Cs$_{2}$ZrF$_{4}$Br$_{2}$ (space group P4/mmm), +2% strain along [001], no Poisson relaxation / DFT-PBE / strain-induced change in total energy 0.472 meV per atom / longitudinal stress in uniaxial tension (+) or compression (−) 0.268 GPa
Ga6SbBi5 (space group Cm), -4.5% uniaxial strain along [010], other dimensions held / DFT-PBEsol (remark: doubtful) / strain-induced change in total energy 16.73 meV per atom
pyrochlore lanthanum dititanate, (110)-plane biaxial strain: +2% / DFT-r2SCAN / strain-induced change in total energy 10.27 meV per atom / average in-plane normal stress (+ tensile, − compressive) 6.504 GPa
SrTiO$_{3}$ (strontium titanate) (space group Amm2), +0.8% strain applied along the [100] axis / rigid-ion Morse (force field) (remark: doubtful) / strain-induced change in total energy 0.410 meV per atom / longitudinal stress in uniaxial tension (+) or compression (−) 1.318 GPa
CuPt-ordered Ga$_{2}$PAs, +1.5% strain applied along the [0001] axis / DFT-PBE / strain-induced change in total energy 1.903 meV per atom / longitudinal stress in uniaxial tension (+) or compression (−) 1.974 GPa
KAlF$_{4}$ (potassium tetrafluoroaluminate) (space group I$\bar{4}$m2), applied [100]–[001] shear of +3% / DFT-PBE / strain-induced change in total energy 0.085 meV per atom / stress in shear 0.048 GPa
Hf$_{2}$NiCu (space group Amm2), (001)-plane biaxial strain: +1% / SevenNet-0 (machine-learned potential) / strain-induced change in total energy 0.842 meV per atom / average in-plane normal stress (+ tensile, − compressive) 0.827 GPa
SrZrO3 (space group Pnma), +2.25% biaxial strain in the (001) plane / SevenNet-l3i5+D3(BJ) (machine-learned potential) / strain-induced change in total energy 11.13 meV per atom / average in-plane normal stress (+ tensile, − compressive) 5.544 GPa